Computed values

## Ca2AsI (No. 166)
r2SCAN+rVV10 results
average electron effective mass: 0.45 m_0

## TaRu5 (No. 189)
DFT-r2SCAN results
enthalpy of formation: -0.10 eV per atom

## YbC6 (No. 194)
DFT-r2SCAN results
reflectance at 450 nm: 54 %
reflectance at 550 nm: 63 %
reflectance at 633 nm: 71 %
reflectance at 650 nm: 72 %

## CsRb2Au3 (No. 123)
r2SCAN shifted to the HSE06 gap + SOC results
computed optical absorption onset relative to E_g: 0.98 eV
direct optical absorption onset E_onset at 10 μm⁻¹: 2.08 eV
direct optical absorption coefficient α at λ = 589 nm: 11 per μm
ideal solar cell efficiency η (thickness L = 0.5 μm, direct absorption): 7.1 %

## Pd3CuAu4 (No. 12)
DFT-r2SCAN results
ε_2 at 3 eV excluding the intraband (Drude) term: 11
ε_2 at 5 eV excluding the intraband (Drude) term: 4.9

## ScTiAu4Al2 (No. 123)
DFT-r2SCAN results
real permittivity ε′ at 633 nm: 1.9
ε_2 at 633 nm: 17

## Pb4Gd3BiO14 (R-3m)
r2SCAN shifted to the HSE06 gap results
RI (long-wavelength limit): 2.25
electronic dielectric constant: 5.07
real refractive index (589 nm): 2.36
birefringence Δn at long wavelengths: 0.002
Δn(589 nm): 0.002
direct optical absorption onset E_onset at 1 μm⁻¹: 3.27 eV

## AlSnAsO6 (P-31c)
DFT-r2SCAN results
EFG tensor eigenvalue V_zz for Al: 0.60 ×10²¹ V/m²
EFG asymmetry parameter η at the Al site: 0.00
magnitude of C_Q(Al): 2.11 MHz
highest Al NQR frequency: 0.633 MHz
EFG tensor eigenvalue V_zz for Sn: -2.59 ×10²¹ V/m²
EFG asymmetry parameter η at the Sn site: 0.00